DFT results

* UCuSb [P63/mmc]: DFT-PBEsol a 4.876 Å, unit-cell parameter c 5.580 Å
* ordered Pb2CdTe2.5Se0.5 [C2/m, monoclinic]: PET-MAD-S 1.6 (machine-learned potential) atomic volume 32 Å³/atom
* Ti4Al5 [I4/mmm], neutral He interstitial, 27-atom cell: DFT-HSE06 density of electronic states g(E) within roughly 0.4 eV on either side of the Fermi level 0.489 states/eV per atom
* ordered Cd0.25Hg0.75S0.5Te0.5 [R3m, rhombohedral], (11-20) slab, 4.4 Å film: MACE-MPA-0+D3(BJ) (machine-learned potential) γ_surf 0.2 J/m²
* ordered GaSe0.125S0.875 [Cm, monoclinic]: rev-vdW-DF2 formation energy per atom -0.7 eV per atom
* Ca6AgGa5 [Cmmm]: DFT-r2SCAN density of electronic states g(E) within roughly 0.4 eV on either side of the Fermi level 0.461 states/eV per atom
* InPdTi6 [Pm-3, cubic], cobalt atom occupying a palladium lattice site, 1 in 4: MACE-MPA-0 (machine-learned potential) substitution energy E_sub 0.9 eV
* In5NAs4 [I-4], Pb substituting for In (next to 4 As), 1 in 20: r2SCAN+rVV10+SOC (remark: doubtful) substitution energy E_sub 1.3 eV
* RuTa2 [P4/mmm, tetragonal], (110) slab, 9.0 Å film: r2SCAN+D3(BJ) theoretical energy gap 0.0 eV
* ordered CuIn0.5Ga0.5Se2 [I-42m, tetragonal], zinc atom occupying a gallium lattice site, 1 in 4: DFT-PBEsol theoretical occupied-unoccupied gap 0.000 eV
* Hf7PdN8 [P1], middle pair: DFT-r2SCAN (remark: doubtful: a label or description may not fit the structure that was computed) density of electronic states g(E) within roughly 0.4 eV on either side of the Fermi level 0.220 states/eV per atom, E_int of the pair (< 0 for attraction) -0.576 eV
* ZnGeO3 ilmenite: DFT-r2SCAN formation energy per atom -1.8 eV per atom
* FeGe2 [I4/mcm, tetragonal], (100) slab, 11.6 Å film: DFT-r2SCAN net magnetization 0.6 μ_B/atom
* TlYNa2Br6 [R3, rhombohedral], cobalt atom occupying a thallium lattice site, 1 in 4: optB88-vdW theoretical occupied-unoccupied gap 1.150 eV
* Cu3Ni6Ru5Co [P31m, trigonal]: PET-OMat-S (machine-learned potential) formation energy per atom 0.1 eV per atom
* Zn4PdCa2Si3 [P-4m2, tetragonal], aluminum atom occupying a zinc lattice site (site 1 of 3), 1 in 12: DFT-PBEsol (remark: doubtful: it relaxed to a cell whose proportions differ from the given one's by over 8%) substitution energy E_sub 0.0 eV